Calculated properties

zincite (zinc monoxide), Pd on the Zn site, 300 K, defect conc. 1E20/cm3, q = +1, 3 unpaired e⁻, relaxation-time approx., excl. free-carrier scattering by r2SCAN + T-matrix and Boltzmann transport (remark: this method missed its lab check on dopants that give free carriers; the defect's scattering is probably a little low; leaves out scattering by the defect's spin or reorientation) → frequency below which phonons carry 50% of the heat 2.2 THz, phonon mean free path Λ corresponding to a normalized cumulative thermal conductivity of 50% 79 nm
4H-carborundum [P63mc, hexagonal], Ni in an interstitial position, 4H polytype, charge +1, 1 unpaired electron(s), no free-carrier scattering, 1×10²⁰ defects/cm³, 300 K, RTA by PBEsol (partly with r2SCAN force constants) + T-matrix and Boltzmann transport (remark: the same calculation in r2SCAN missed its lab check on dopants that give free carriers; the defect's scattering is probably a little low; leaves out scattering by the defect's spin or reorientation; rough, as its electronic state depends on the k-points; sensitive to a small gap between the defect's levels) → frequency below which phonons carry 50% of the heat 2.6 THz, phonon mean free path Λ corresponding to a normalized cumulative thermal conductivity of 50% 1500 nm
cubic boron nitride [F-43m, cubic], Si in an interstitial position, charge state +2, free-carrier scattering neglected, defect concentration 1 × 10²⁰ cm⁻³, T = 300 K, RTA by r2SCAN + T-matrix and Boltzmann transport (remark: this method missed its lab check on dopants that give free carriers; the defect's scattering is probably a little low) → frequency below which phonons carry 50% of the heat 10 THz, phonon mean free path Λ corresponding to a normalized cumulative thermal conductivity of 50% 71 nm
wurtzite GaN [P63mc], Pd on Ga's site, neutral, 3 unpaired electrons, 1e20 defects/cm³, 300 K, relaxation-time approximation by HSE06 (partly with r2SCAN force constants) + T-matrix and Boltzmann transport (remark: the same calculation in r2SCAN missed its lab check; leaves out scattering by the defect's spin or reorientation) → frequency below which phonons carry 50% of the heat 2.1 THz, phonon mean free path Λ corresponding to a normalized cumulative thermal conductivity of 50% 910 nm
monoclinic gallium sesquioxide, Cr on the Ga site, Ga octahedral site, q=+1, 2 unpaired spins, no phonon scattering by free carriers, 1E20 cm-3, T=300 K, relaxation-time approx. by HSE06 (partly with r2SCAN force constants) + T-matrix and Boltzmann transport (remark: the same calculation in r2SCAN missed its lab check on dopants that give free carriers; the defect's scattering is probably a little low; leaves out scattering by the defect's spin or reorientation; the change in the bonds probably reaches beyond the atoms calculated) → frequency below which phonons carry 50% of the heat 2.2 THz, phonon mean free path Λ corresponding to a normalized cumulative thermal conductivity of 50% 66 nm
ZnTe [F-43m], Sn on Zn's site, neutral, Sn relaxed off the site, like an interstitial beside a vacancy, 1e20 defects/cm³, 300 K, relaxation-time approximation by HSE06 (partly with r2SCAN force constants) + T-matrix and Boltzmann transport (remark: the same calculation in r2SCAN missed its lab check) → frequency below which phonons carry 50% of the heat 0.86 THz, phonon mean free path Λ corresponding to a normalized cumulative thermal conductivity of 50% 220 nm